## LaBiO3 [R3c], at 300 K
r2SCAN results
κ_lat (a axis): 2.7 W m-1 K-1
κ_lat (b axis): 2.7 W m-1 K-1
lattice thermal conductivity along [001]: 2.4 W m-1 K-1

## LiSr2Fe2N3 [C2/c], at a temperature of 300 K
r2SCAN results
κ_lat (a axis): 5.8 W m-1 K-1
κ_lat (b axis): 5.3 W m-1 K-1
lattice thermal conductivity along [001]: 5.1 W m-1 K-1